Compound; Space group; Functional; Remark; Formation energy [eV/atom]; experiment
Rb2AgTlI4; P2/m; DFT-r2SCAN; -; -1.19; -
CsRbH4As2; Pm; BLYP; -; -0.36; -
NbGe2; I4/mmm; MACE-MPA-0 (machine-learned potential); -; -0.30; NbGe2 (hexagonal, P6222): formation enthalpy = -87.1 kJ/mol, or -0.301 eV/atom (298 K, derived from disproportionation temperature and thermodynamic data)
In6Ni; P4/mmm; DFT-PBEsol; -; -0.01; -
Y4Te5Se3; Fmm2; DFT-r2SCAN; -; -1.49; -
Mg2BaS3; Immm; DFT-r2SCAN; -; -1.91; -
AuNa3S2; R-3c; BLYP; doubtful: it includes the strain energy of another functional's geometry; -1.04; -
Al4Ga3La; P4/mmm; DFT-HSE06; -; -0.29; -